Computed values

HSE gives a C dangling bond (backed by three Si) with added F near the interface of SiO2 on the polar faces of 4H-SiC (0.9 Å into the 4H-SiC from interface 2, the C face, (000-1), of 4H-SiC against SiO2) (remark: one site in one model; shallow levels aren't counted; a lower structure may be missing) a stable charge across the gap of 4H-SiC of 0.00 e.